Calculations on (Sc,P)-codoped HfO2 in the non-polar Pbcn phase, with Sc on 9.38% and P on 9.38% of cation sites (zero external stress, random alloy modelled by one Hf26Sc3P3O64 SQS) with DFT (PBEsol) (remark: not checked against measurements) yield a minimum pseudocubic lattice parameter of 4.859 Å, an intermediate-length cell edge in the pseudocubic setting of 5.092 Å and a long-axis lattice parameter of the pseudocubic cell of 5.559 Å.
With HSE06 on r2SCAN geometries, we obtain for a Ga atom (bonded to 4 O at 1.83 to 1.87 Å) (the lower in coupling of 2 such) in gallium zinc oxide (amorphous, 5 Ga per 1 Zn) (non-defective cell, melt-quench realization 8) (remark: such values missed their lab check; a learned potential made the glass) a gallium-71 quadrupolar coupling C_Q of -9.0 MHz.
With harmonic transition-state theory on RPBE//rev-vdW-DF2, we obtain for the formation of CH3CHI* and H* from CH3CH2I* on the Rh(111) slab with Cp preadsorbed at a surface density of 1.9 nm⁻² (A = 1.57 nm²) (remark: only an estimate, as no saddle converged; may be too fast, as any rise to the separated fragments isn't counted; a reactant or product has no intact minimum; further bonds break past the saddle; the reactant is unbound in this method, so this means little) a log10 of the forward rate constant in s⁻¹ at 200 °C of 6.9, a log10 of the forward rate constant in s⁻¹ at 300 °C of 7.9 and a log10 of the forward rate constant in s⁻¹ at 400 °C of 8.6.
Calculations on the band of the rock of GeH3 bonded to Si (mixed with the motion of the slab's own bonds; 2 modes per cell) at the reacting site after the step Ge2H6(g) → GeH3* + GeH3* (at the two atoms of one dimer (bare Si and bare Sn)) on otherwise H-terminated Si(001)-2×1 (simulation cell of 2.4 nm²) with DFT (PBEsol) (remark: not checked against measurements; the product may have lower forms) yield an infrared intensity I_⊥ (per cell, field perpendicular to the surface plane) of 1.2 km/mol.
With DFT (r2SCAN), we obtain for a Ga atom (bonded to 4 O; 2.29 Å from the defect) at interstitial H (charge +1; as a hydroxyl; nearest metals Ga at 2.3 Å, Ga at 2.4 Å, Zn at 2.5 Å, Zn at 2.6 Å and Ga at 3.1 Å) in amorphous indium gallium zinc oxide with an atomic ratio of In:Ga:Zn = 1:4:1 (remark: not checked against measurements; a learned potential made the glass; without the cell's charged background, about 0.2 eV higher per unit of positive charge; with the core hole its sign may differ) an initial-state contribution to the Ga 1s binding energy shift from the average over Ga atoms in the defect-free film of 0.38 eV and a ΔE_B(Ga 1s, initial state) with respect to the same site in the defect-free cell of 0.40 eV.
With CCSD(T)//ωB97X-D3(BJ), we obtain for the protolytic elimination of HF from WO(OH)3F + H2O to form WO(OH)4 in the gas phase (remark: the same calculation in ωB97M-V missed its lab check on transition metals' reaction enthalpies) a heat of reaction ΔH at 298 K of 42.0 kJ/mol.
With r2SCAN+rVV10 + harmonic transition-state theory on rescaled r2SCAN geometries and vibrations, we obtain for N migration by the interstitial mechanism in TiSi2 (space group Cmcm) (in the slowest direction, along [010]) (remark: not checked against measurements; an unconverged hop may be higher) a log₁₀ D (D in m²/s) at 100 °C of -25.9, a log₁₀ D (D in m²/s) at 400 °C of -16.9, a log₁₀ D (D in m²/s) at 800 °C of -12.8, an Arrhenius activation energy E_a of diffusion at 400 °C of 1.49 eV and a log₁₀[D₀/(m² s⁻¹)] at 400 °C of -5.8.
Calculations on an MFM capacitor at V = 0 (film: Pca21 Hf0.5Zr0.5O2 (001), both electrodes: Mo (110)) (film 8 cation planes thick, ordered alloy, bcc Mo coherently strained to the film, abrupt single-domain model, polarization relative to cubic fluorite, Ta for every outermost cation and 1/2 O added per outermost cation at the top interface, polarized away from the top interface) with TASK on r2SCAN+rVV10 geometries (remark: not checked against measurements) yield an electric field in the film perpendicular to the interfaces (positive in the polarisation direction) of -3.9 MV/cm.
With HSE06 on r2SCAN geometries, we obtain for an O atom (bonded to 1 In, 1 Ga and 2 Zn at 1.87 to 2.15 Å) in amorphous In-Ga-Zn oxide (In:Ga:Zn = 5:1:6) (defect-free, quenched sample 5) (remark: such values missed their lab check; a learned potential made the glass) a ¹⁷O C_Q of 1.79 MHz.
With hybrid DFT (HSE06), we obtain for an interstitial Ti atom (Ti_i) in cubic Zn4SeS3 (space group No. 215) (ordered phase of the alloy) (remark: a lower state may be missing; this method missed its lab check on levels) a 0–0 transition energy for hole capture starting from charge state +1 of 1.89 eV, a relaxation energy for hole capture in charge state +1 of 0.28 eV, a mean phonon energy E_ph for capture of a hole by the +1 charge state of 32 meV, a lower bound on the Huang–Rhys factor S for hole capture in charge state +1 of 8.8, a classical barrier height E_b for nonradiative h⁺ capture at q = +1 of 2.34 eV and a peak photon energy emitted if hole capture by the +1 charge state is radiative of 1.61 eV.
With DFT (r2SCAN), we obtain for Mg on Hf's site next to interstitial H in HfZrO4 (space group Pc) (net spin 1 μB at charge 0 and 0 μB at charge -1, in a metastable form at charge -1) (remark: one charge is never the lowest (negative U); the host also self-traps holes; such energies were too low in their lab check) a vertical photoionization energy for hole emission from charge state 0 of 1.48 eV.
With PBEsol on rescaled r2SCAN geometries, we obtain for brittle cleavage along a (100) sheet of Ga solutes occupying Mo lattice sites in cubic Mo (space group No. 229) (Ga areal density 2.52 nm⁻², i.e. 1 per 4 in-plane primitive cells, uncharged cell, interlayer spacing 1.58 Å at the cut) (remark: the same calculation in r2SCAN missed its lab check; may be of another magnetic state) a change in relaxed cleavage energy per gallium atom (energy of segregation from the crystal to the cleaved surface, negative means embrittlement) of -1.85 eV and a relative shift of the relaxed separation work from the pure-crystal value of -10.7 %.
Calculations on an As dangling bond (backed by three Ga) near the interface of HfO2 on GaAs(110) (1.2 Å into the GaAs from interface 2, the lower (110) face of GaAs against HfO2, total charge 0, reaction: As• + NH3 → As-NH2 + H) with HISS + transition-state theory with a kT/h prefactor (remark: one path at one site in one model; the released atom ends up bonded, not free; not checked against measurements) yield a log10(k_f/s⁻¹) with zero-point energy correction at 125 °C of -16.4, a log10(k_f/s⁻¹) with zero-point energy correction at 400 °C of -4.2, a log10 of the ZPE-corrected reverse rate constant in s⁻¹ at 125 °C of 8.8 and a log10 of the ZPE-corrected reverse rate constant in s⁻¹ at 400 °C of 10.7.
With ωB97X-D3(BJ), we obtain for the gas-phase abstraction Cu(iPr-amd) + CH3 → Cu(CH3CH(CH2)NC(CH3)NCH(CH3)CH3) + CH4 (iPr-amd: N,N'-diisopropylacetamidinate) a ΔS of reaction at 1 bar and 298 K of -14.1 J/(mol K).
With B3LYP-D4/C-PCM, we obtain for the transition state in the aqueous cleavage of the Si-Ge bond of SiH2(GeH3)-GeH3 (a cluster model of SiGe) by HF (no further explicit waters, etchant at 1 mol/L, direct path with no adduct; at this point: Si-F forms, Si-Ge breaks and H transfer) a silicon–germanium separation along the bond to the leaving group of 2.709 Å, an imaginary frequency magnitude of 849 cm^-1, a Si-F distance (forming bond) of 2.478 Å and an entering group–reaction centre–leaving group angle of 75 °.
Calculations on the intermediate in the aqueous cleavage of the Si-O bond of Si(NH2)(OH)2-OSiH3 (a cluster model of silicon oxynitride) by H2PO4⁻ (3 further explicit waters, etchant at 1 mol/L, associative path; at this point: adduct) with ωB97M-V/SMD//B3LYP-D4 yield a WBI of the Si–O bond to the leaving group of 0.65, a central Si atomic charge (IAO) of 1.85 e and a charge of the departing O atom in the intrinsic atomic orbital basis of -1.03 e.
Calculations on interstitial O near the Al2SiO5/GaN(0001) interface (1.3 Å from interface 2 into the amorphous Al2SiO5, N-polar (000-1) GaN/Al2SiO5, 2 Al + 1 Si neighbours in charge state +2, 3 Al in charge state -2) with hybrid DFT (HSE06) (remark: one site in one model; the defect moves or rebonds away from this site; its depth differs with its charge; this method missed its lab check) yield a defect effective U parameter centered on charge state 0 of 2.58 eV.
With RPBE//r2SCAN+rVV10, we obtain for the reaction O-H* + ZnMe2 → O-ZnMe* + CH4 (first ligand exchange) on hydroxylated monoclinic HfO2(-111), with 2.3 terminal OH and 2.3 bridging OH per nm² (1.31 nm² cell) (remark: not checked against measurements; includes a rearrangement of the surface; the reference surface relaxed to a lower form) a reactant adsorption energy (negative if bound) of 0.34 eV.
With rev-vdW-DF2, we obtain for Si adatom on freestanding monolayer 1T-HfS2 (remark: a carrier spreads over the cell; such values missed their lab check) an ε(2+/1+) − E_v of 0.62 eV, an E_c − ε(2+/1+) of 0.61 eV, an ε(+2/+1) − E_vac of -5.90 eV, an ε(1+/0) − E_v of 0.97 eV, an E_c − ε(1+/0) of 0.25 eV and an ε(+1/0) − E_vac of -5.55 eV.
With ωB97M-V/SMD//B3LYP-D4, we obtain for the second transition state in the aqueous cleavage of the Si-P bond of SiH2(OH)-PH2 (a cluster model of phosphorus-doped silicon) by OH⁻ with N(CH3)4⁺ (3 further explicit waters, etchant at 1 mol/L, its parts already together, associative path; at this point: Si-P breaks) a WBI of the Si–P bond to the leaving group of 0.25, a central Si atomic charge (IAO) of 1.29 e and a charge of the departing P atom in the intrinsic atomic orbital basis of -0.68 e.
Calculations on polar orthorhombic HfO2 (space group Pca2_1) with 3.12% of the cations replaced by La and 3.12% by V (no applied stress, one quasirandom Hf30LaVO64 supercell, single-domain homogeneous reversal, Pbcm-mediated, O crossing from one side of the cation planes to the other) with r2SCAN+rVV10 (remark: not checked against measurements) yield a ferroelectric switching barrier of 149.5 meV per formula unit, an energy of the polarization-reversed state with respect to the starting state, for a fixed dopant arrangement of -1.0 meV per formula unit and a spontaneous polarization P_s (half the switched charge along c) of 71.8 μC/cm².
With hybrid DFT (HSE06), we obtain for Sn on C's site next to a vacancy of C in C (space group Fd-3m) (charge 0, spin 1, about D3d symmetry, nucleus: C with 4 C at 1.54 to 1.55 Å, 2.41 Å from the atom with the most spin, mean of 6 alike) an A(¹³C) principal value (smallest in magnitude) of 5.15 MHz, a ¹³C hyperfine tensor eigenvalue with the second-largest absolute value of 5.16 MHz, a principal ¹³C hyperfine coupling constant of largest magnitude of 8.88 MHz and a core contribution to A_iso(¹³C) of -1.17 MHz.
Calculations on cubic diamond (Fd-3m) with 1.56% substitution of C by In (dopant density 2.8×10²¹ cm⁻³) (neutral dopants in a periodic supercell, undoped r2SCAN lattice parameters, without SOC) with HSE06 on r2SCAN geometries (remark: not checked against measurements; the valence band edge is ill-defined) yield a calculated centroid of the second-lowest majority-spin impurity band in the band gap, measured from the valence band maximum of 0.66 eV, a calculated second-lowest majority-spin in-gap impurity band bottom above the VBM of 0.49 eV, a calculated top of the second-lowest majority-spin impurity band in the gap above the valence band edge of 1.00 eV, an occupation of the second-lowest majority-spin in-gap impurity band of 100 %, an In weight of the second-lowest majority-spin in-gap impurity band of 24 % and a fraction of the second-lowest majority-spin in-gap impurity band localized on the neighbors of In of 34 %.
Calculations on an O atom (bonded to 2 Ga and 2 Zn; 3.71 Å from the defect) at interstitial H (charge +1; as a hydroxyl; nearest metals Ga at 2.4 Å, Ga at 2.5 Å, Zn at 2.6 Å, Zn at 2.7 Å and Ga at 2.9 Å) in amorphous indium gallium zinc oxide with an atomic ratio of In:Ga:Zn = 1:3:6 with DFT (r2SCAN) (remark: not checked against measurements; a learned potential made the glass; without the cell's charged background, about 0.2 eV higher per unit of positive charge; with the core hole its sign may differ) yield an initial-state contribution to the O 1s binding energy shift from the average over O atoms in the defect-free film of 0.62 eV and a ΔE_B(O 1s, initial state) with respect to the same site in the defect-free cell of 0.13 eV.
With transition-state theory with Eckart tunneling on ωB97M-V//ωB97X-D3(BJ), we obtain for the protolytic elimination of HBr from MoBr4 + HCOOH to form Mo(HCOO)Br3 in the gas phase (remark: this method missed its lab check on rates) a base-10 logarithm of the limiting high-pressure rate constant k_∞ in cm³ molecule⁻¹ s⁻¹ at 100 °C of -18.1, a base-10 logarithm of the limiting high-pressure rate constant k_∞ in cm³ molecule⁻¹ s⁻¹ at 200 °C of -17.1, a base-10 logarithm of the limiting high-pressure rate constant k_∞ in cm³ molecule⁻¹ s⁻¹ at 300 °C of -16.4 and a base-10 logarithm of the limiting high-pressure rate constant k_∞ in cm³ molecule⁻¹ s⁻¹ at 400 °C of -15.9.
Calculations on strontium-doped Hf0.5Zr0.5O2, antipolar orthorhombic phase (Pbca), 3.12% of cation sites doped, 1.56% of oxygen sites vacant as compensation (Zr16Hf15SrO63 SQS supercell, one configuration, matched to the polar phase's (001) plane at -2% biaxial strain, own lowest-energy orientation) with DFT (PBEsol) (remark: not checked against measurements) yield a calculated band gap (counting any defect levels) of 3.90 eV.
With r2SCAN+rVV10, we obtain for polar orthorhombic ZrO2 with Sn substituting for 6.25% of the cations (ε = +2% (biaxial), (111) film, Zr30Sn2O64 SQS supercell, uniform P reversal, spacer and polar layers trading places) a mean anion displacement relative to the cations of 0.484 Å and a Z* of an anion averaged over its travel of -1.93 e.
Calculations on an O atom (bonded to 4 Zn; 3.66 Å from the defect) at an O vacancy (charge 0; the missing O was bonded to 4 Zn; nearest metals Zn at 1.4 Å, Zn at 1.6 Å, Zn at 1.7 Å, Zn at 2.3 Å and Zn at 3.1 Å) in indium zinc oxide (amorphous, 1 In per 2 Zn) with HSE06 on r2SCAN geometries (remark: such values missed their lab check; a learned potential made the glass) yield a ¹⁷O C_Q of 2.91 MHz.
Calculations on the gas-phase ligand exchange Sc(Me-amd)3 + BH3 → ScH(Me-amd)2 + BH2N(C(CH3)(NCH3))(CH3) (Me-amd: N,N'-dimethylacetamidinate) with transition-state theory with Eckart tunneling on ωB97M-V//ωB97X-D3(BJ) (remark: not checked against measurements; a lower saddle may exist; overstated, as the saddle lies below the reactants; the pair may be trapped as a complex) yield a base-10 logarithm of the limiting high-pressure rate constant k_∞ in cm³ molecule⁻¹ s⁻¹ at 100 °C of -14.3, a base-10 logarithm of the limiting high-pressure rate constant k_∞ in cm³ molecule⁻¹ s⁻¹ at 200 °C of -14.0, a base-10 logarithm of the limiting high-pressure rate constant k_∞ in cm³ molecule⁻¹ s⁻¹ at 300 °C of -13.9 and a base-10 logarithm of the limiting high-pressure rate constant k_∞ in cm³ molecule⁻¹ s⁻¹ at 400 °C of -13.8.
Calculations on a short-circuited CoSi2(001)/Hf0.5Zr0.5O2(001)/CoSi2(001) capacitor with a ferroelectric Pca2_1 film and Si-terminated electrodes (8 cation planes thick, ordered alloy, fluorite-type CoSi2 strained to fit the film, abrupt single-domain model, polarization counted from cubic fluorite, with 1/2 F added for each outermost cation at its top interface, at the top electrode) with TASK on r2SCAN+rVV10 geometries (remark: the same calculation in r2SCAN+rVV10 missed its lab check; the electrode is strained by up to 5.1%; an electrode reconstructed; includes any change in the interface's bonding) yield a change in electron Schottky barrier height on polarization reversal (P away from minus toward the electrode) of 0.07 eV.
Calculations on substitutional cerium on the germanium site in α-germanium monoselenide (Δμ_i = 0 for all elements, relative to the elemental phases) with r2SCAN+rVV10 with HSE06 band edges (remark: not converged with the cell's size; not checked against measurements) yield a ΔH_f (E_F = E_VBM + E_g/2) of -4.02 eV and a favoured charge state with the Fermi energy at the middle of the band gap of 1 e.
With r2SCAN ΔSCF, we obtain for an O atom (of a hydroxyl; neighbours Zn at 1.97 Å (which has 3 O), In at 2.13 Å (6 O), In at 2.36 Å (6 O); H at 1.048 Å; 1.05 Å from the defect) at interstitial H (charge -1; as a hydroxyl; nearest metals Zn at 2.4 Å, In at 2.6 Å, In at 2.6 Å, In at 2.7 Å and In at 2.9 Å) in indium zinc oxide (amorphous, 5 In per 1 Zn) (remark: a learned potential made the glass; metals trap two of the electrons, and in HSE06 such forms are almost never as stable as charge +1; includes a lasting rearrangement of the glass; without the cell's charged background, about 0.2 eV higher per unit of positive charge) an O 1s BE shift vs. mean O BE of the defect-free film of 0.42 eV.